Simulation summary

PET-OMat-S (machine-learned potential) gives orthorhombic Ga$_2$HgZn$_3$V$_2$ [Fmmm, #69] a cell volume per atom of 15.4 Å^3/atom.
DFT-HSE06 gives monoclinic Ti$_3$WO$_8$ [C2/m, #12] a DOS within ~0.4 eV of E$_F$ of 0.144 states/eV per atom, a spin polarisation near the Fermi level of 90.76 % and a largest on-site spin moment of 0.657 μB.
r2SCAN+D3(BJ) predicts that Hf$_{\mathrm{V}}$ in monoclinic V$_2$NiSe$_6$ [C2/m, #12] (1 in every 6 substituted) has an energy of substitution of -1.44 eV.
DFT-PBEsol gives the (110) surface of Hf2Pt2AlSb [I-42d] (4.4 Å film) a work function of 4.17 eV.
DFT-PBEsol gives Mo substituting for Nb (14-fold site) in Ta4Nb3V [P4/mmm] (1 in 12) a DOS within ~0.4 eV of E$_F$ of 1.368 states/eV per atom.
DFT-HSE06 gives As$_{\mathrm{Ru}}^{0}$ (next to 2 As and 4 P) in monoclinic RuAsP [P2/m, #10] (24-atom simulation cell, with respect to the elemental phases) (remark: doubtful: it includes the strain energy of another functional's geometry) a ΔE$_f$ of 5.32 eV.
DFT-PBEsol gives a (100)-oriented surface of tetragonal SnTa$_8$ [I4/mmm, #139] (19.6 Å thick film) a work function of 4.18 eV.
DFT-PBEsol predicts that tetragonal HfBa$_2$S$_2$Se$_2$ [I4/mmm, #139] (remark: without LO-TO splitting) has a highest optical phonon frequency at Γ of 361 cm-1.
DFT-r2SCAN gives the (110) surface of NaAlSe2 [I-42d] (9.4 Å film) a γ$_{surf}$ of 0.46 J/m².
r2SCAN+SOC gives a (110)-oriented surface of tetragonal Ga$_4$CuY$_5$ [P4/mmm, #123] (9.8 Å thick film) a work function of 3.43 eV.
DFT-PBEsol gives monoclinic Ba2ThAg2Se5 [C2/m] a min. optical phonon freq. at Γ (imag. as negative) of 39.07 cm-1.
DFT-PBEsol predicts that the (010) surface of Pb4SnS2Se3 [Cm] (6.4 Å film) has an E$_{vac}$ − E$_{VBM}$ of 4.40 eV.
DFT-r2SCAN predicts that MgPb2S3 [Immm] has an a-axis length of 3.969 angstrom, a b-axis lattice constant of 5.825 angstrom and a c lattice constant of 12.34 angstrom.
DFT-PBEsol gives Ni$_{\mathrm{Pt}}$ (4-fold site) in orthorhombic AlPt$_3$Ca$_2$Si$_4$ [C222, #21] (1 in every 9 substituted) an energy of substitution of 1.08 eV.
rMS-RPBEl gives Sc$_{\mathrm{Ga}}^{0}$ in hexagonal Al$_3$Ga$_2$PtSc$_3$ [P$\bar{6}$2m, #189] (27-atom simulation cell, with respect to the elemental phases) (remark: doubtful: it includes the strain energy of another functional's geometry) a ΔE$_f$ of 3.94 eV.
DFT-HSE06 predicts that a (10-11) film of SrO (about 15 Å thick) has a calculated band gap of 3.04 eV.